Computed values

Compound	Space group	System	Method	Remark	Result
H-terminated InN(000-1)	-	reaction In(CH3)3(g) + H* → In(CH3)2* + CH4(g) (exchange with a surface group; the molecule's C atom bonds to the surface group's H atom, and the rest of the molecule stays on the surface) at a surface N atom, H coverage of 3/4 monolayer, surface supercell of 1.30 nm²	r2SCAN+rVV10	not checked against measurements	activation barrier (from the adsorbed state) 1.43 eV; transition-state energy (relative to the separated reactants) -0.41 eV; reverse barrier (from the adsorbed products) 0.56 eV
Ti	P6_3/mmc, hexagonal	Mg substituting for Ti at the unstable stacking fault for 1/3[-12-10] slip on (10-10)	PBEsol on r2SCAN geometries	not checked against measurements	segregation energy (on the site nearest the fault plane, negative if bound) -0.072 eV; segregation energy (on the site near the fault that is lowest in r2SCAN, but not in this method, negative if bound) -0.042 eV
LiIr3	Imm2	-	r2SCAN + spin-orbit coupling	not checked against measurements	squared Drude plasma energy (along a) 51.9 eV²; squared Drude plasma energy (along b) 19.1 eV²; squared Drude plasma energy (along c) 25.0 eV²
Σ9(221)[1-10] STGB in CsCl-type NiAl with W substituted for Al	-	boundary loaded with 1.35 solute atoms per nm²	DFT (PBEsol)	not checked against measurements; a lower structure may exist	segregation energy from the same sort of site in bulk NiAl (negative if bound) (most stable site) -0.70 eV
bare W(110)	-	surface W atom (bonded to H and 10 W; level with the adsorbate-free surface's top heavy atom; one of 2 alike) beside the adsorbed product of the step NH3 → NH2* + H* (NH3 dissociates at a bond to H), coverage 0.88 per nm²	RPBE ΔSCF on r2SCAN+rVV10 geometries	its lab check passed, but had no case like this; the product may have lower forms	core-level W 4f7/2 binding energy (from the Fermi level, calibrated to one measured line) 31.18 eV; core-level W 4f7/2 binding-energy shift (relative to the substrate's own line) -0.21 eV
the reaction Rh(MeCp)* + H* → Rh* + MeCpH* on Rh(100)	-	MeCpH: 1-methylcyclopentadiene	RPBE//rev-vdW-DF2	this method puts whole depositions too far uphill; a ligand is bound by another atom than usual; an adsorbate's ring lies on the surface, and has nearly left its metal	reaction energy (each species adsorbed separately) 0.36 eV
hexagonal La2O3	P-3m1, trigonal	Cu substitutional on La, spin-1/2 center with charge -1, near-Cs symmetry	hybrid DFT (HSE06)	-	net spin on all the Cu atoms 0.67 electrons; net spin on all the La atoms 0.01 electrons; net spin on all the O atoms 0.32 electrons
α-cristobalite SiO2(101) with a single-silanol density of 4.9 nm⁻²	-	band of the scissor of NH2 bonded to N and Ru (one mode per cell) at the reacting site after the step O-Ru(EtCp)* + N2H4 → O-Ru(NHNH2)* + EtCpH (earlier: Ru(EtCp)(dmpd) binds at O-H and loses dmpd as Hdmpd; dmpd = 2,4-dimethylpentadienyl), cell area 1.6 nm²	DFT (PBEsol)	not checked against measurements; the product may have lower forms	infrared intensity (per cell, field normal to the surface) 1.6 km/mol
gas-phase silylation reaction MoF5 + SiH2Cl2 → Mo(SiHCl2)F4 + HF	-	-	ωB97M-V//ωB97X-D3(BJ)	not checked against measurements	activation enthalpy at 298 K (from separated reactants, doublet path) 149.7 kJ/mol
the reaction SiCl4* → SiCl3* + Cl* on Si-terminated IrSi(011) (axes b < a < c) precovered with 19.1 Ir per nm²	-	1.57 nm² cell	harmonic transition-state theory on optB88-vdW//rev-vdW-DF2	the same calculation in rev-vdW-DF2 missed its lab check on clean surfaces' barriers; may be too fast, as any rise to the separated fragments isn't counted	log10 of the reaction probability per collision from the gas (300 °C) -0.5
polar orthorhombic (Pca21) ZrO2 with Al on 12.5% of the cation sites and compensating vacancies on 3.12% of the O sites	-	(001) film at +2% biaxial strain, one quasi-random Zr28Al4O62 cell	DFT (PBEsol)	not checked against measurements; the polar phase is strongly distorted; a more distorted form of the stress-free polar phase is lower	mean optical permittivity 5.18
amorphous Si2N2O with 1.7 NH2, 3.4 OH and 3.4 NH per nm²	-	etch step (*N)(*O)2Si(OH) + H2O(g) + H2O(g) → (*N)(*O)Si(OH)2 + *OH + H2O(g) (H2O breaking the Si-O back bond, with a second H2O as the proton's relay), at the Si that starts bonded to O at 1.62, O at 1.63, O at 1.63 and N at 1.71 Å, whose 1.63 Å bond breaks, 1.18 nm² cell	RPBE//r2SCAN+rVV10	not checked against measurements; one patch of a glass that a learned potential made; one site of one small amorphous model; the surface is metastable, as it has a lower form	co-adsorption energy of both molecules before reaction (negative if bound) -0.52 eV; reaction energy (from the separated reactants to the separated products, at the best site found) 0.23 eV
splitting of SiCl2SiCl3* into SiCl3* and SiCl2* on the (010) face of NiSi terminated by nickel and silicon (b the shortest axis, c the longest)	-	-	rev-vdW-DF2	not checked against measurements	reaction energy (each species adsorbed separately) -0.89 eV
elementary step Si3H8* → SiH3SiH2* + SiH3* over the Si termination of NbSi2(10-12) in the presence of preadsorbed niobium (16.9 atoms/nm²)	-	surface cell area 1.53 nm²	RPBE//rev-vdW-DF2	the surface itself rearranges; the layer rearranges into a lower form than its reference; an adsorbed state may be short-lived; the layer is metastable; only an estimate, as no saddle converged; a reactant or product has no intact minimum	reverse activation barrier from the separately adsorbed products 2.44 eV
initially bare TiN(100), after adsorbing 16.8 S per nm²	-	0.71 nm² cell	RPBE//r2SCAN+rVV10	a rebuilt layer, which a real surface needn't reach; the slab may be too thin	work function 4.72 eV; change in work function from the unmodified surface 2.09 eV
amorphous indium gallium zinc oxide with an atomic ratio of In:Ga:Zn = 1:4:1	-	O atom (bonded to 2 Ga and 1 Zn at 1.86 to 1.92 Å), quenched structure 4, no defects	LAK on r2SCAN geometries	such values missed their lab check; a learned potential made the glass	quadrupole coupling C_Q of ¹⁷O 4.96 MHz
a-InZnO (In:Zn = 5:1)	-	O atom (bonded to 4 In; 3.22 Å from the defect) at an O vacancy (charge +2; the missing O was bonded to 3 In; nearest metals In at 2.3 Å, In at 2.5 Å, In at 3.2 Å, In at 3.6 Å and In at 3.7 Å)	LAK on r2SCAN geometries	such values missed their lab check; a learned potential made the glass; includes a lasting rearrangement of the glass	quadrupole coupling C_Q of ¹⁷O 1.90 MHz
HfO2	Pca21	La on Hf's site next to interstitial H, charge 0, C1 symmetry	RPBE at r2SCAN's lattice	-	bond length H-O (at the defect) 0.979 Å; distance H···O (to the nearest acceptor that the defect's H faces) 1.894 Å
beta-Si3N4	-	B substitutional on Si paired with a Mg substitutional on Si, charge -2, spin 1/2, about Cs symmetry, nucleus: Si with 4 N at 1.73 to 1.77 Å, 3.19 Å from the atom with the most spin, mean of 2 alike	r2SCAN on HSE06 geometries	the isotropic part lacks core polarization	isotropic ²⁹Si hyperfine coupling a 3.46 MHz; axial ²⁹Si hyperfine coupling b (A∥ = a + 2b) -0.67 MHz
H-terminated Ge(001)-(2×1)	-	reaction Ga(CH3)3(g) + H* → Ga(CH3)2* + CH4(g) (exchange with a surface group; the two bonds swap partners) at a surface Sn atom next to Ge, 2.56 nm² surface cell	r2SCAN+rVV10	not checked against measurements	activation barrier (from the adsorbed state) 0.77 eV; transition-state energy (relative to the separated reactants) 0.21 eV; reverse barrier (from the adsorbed products) 1.64 eV; overall barrier (largest rise from any state to a later one, desorption included) 0.77 eV
wurtzite BeO	P63mc	Bi on Be's site	G0W0 from r2SCAN + r2SCAN relaxation energies	not converged with the cell's size; spin-orbit coupling matters here, and is left out; an unsure finite-size correction; a charge may not be stable; the host's gap may be too narrow; not checked against measurements	transition level above valence band (-3/-4) 10.09 eV
RuSi	Pm-3m, cubic	Zn diffusion via vacancies, replacing silicon, with a silicon-site vacancy as its partner	RPBE on r2SCAN geometries	not checked against measurements; may not be converged with the cell's size	solute-vacancy binding energy (positive if they attract) -0.19 eV
fluorinated bixbyite In2O3(111), with 10.1 F per nm²	-	etch step *InF3 + *O + HF(g) + HF(g) → *InF3-F + *O-H + HF(g) (HF splitting its H-F bond over InF3 and O, with a second HF as the proton's relay), at a site with one In that starts bonded to O at 2.09, O at 2.17, O at 2.29, F at 2.11, F at 2.16 and F at 2.24 Å, 1.78 nm² cell	r2SCAN+rVV10	the saddle covers only a later part of the step; the surface has many forms, and lower ones may exist	change in the cell's outward dipole (at the transition state, from the surface before the step) 0.05 e Å
amorphous Al2O3 with 7.2 F per nm²	-	Si atom (in Cl2HSi; bonded to H and 2 Cl, and to O of the surface) of reacted SiHCl3 (split into Cl2HSi (on O) and Cl (on Al)), coverage 0.90 per nm²	r2SCAN ΔSCF on r2SCAN+rVV10 geometries	not checked against measurements; one small patch, and a learned potential made the glass; the surface is metastable, as it has a lower form; other products may be lower	core-level Si 2p3/2 binding-energy shift (relative to Si bonded to H and 3 Cl in gaseous SiHCl3) -0.46 eV; initial-state part of the Si 2p3/2 shift (relative to Si bonded to H and 3 Cl in gaseous SiHCl3) 0.46 eV; final-state (screening) part of the Si 2p3/2 shift (relative to Si bonded to H and 3 Cl in gaseous SiHCl3) -0.92 eV